First-principles data

| crystal | case | functional | remark | removal energy (at the easiest site found, with any ligands taken from the surface) [eV] |
|---|---|---|---|---|
| rearranged form of fluorinated rutile TiO2(110), with terminal F and bridging F, after replacing 3.5 O per nm² by 2 F each | removal of one surface atom as TiF4(g), periodic surface cell, 1.15 nm² in area | HSE06//r2SCAN+rVV10 | not checked against measurements; a rebuilt layer, which a real surface needn't reach; an upper bound; sensitive to the slab's thickness | 0.78 |
| Si0.5Ge0.5(100), with OH on each dimer's Si and H on its Ge, on alternate sides of the row, after replacing 0.8 OH per nm² by Cl | removal of one surface atom as GeCl(g), periodic surface cell, 1.23 nm² in area | rev-vdW-DF2//r2SCAN+rVV10 | not checked against measurements; an upper bound; one random arrangement of the alloy | 4.84 |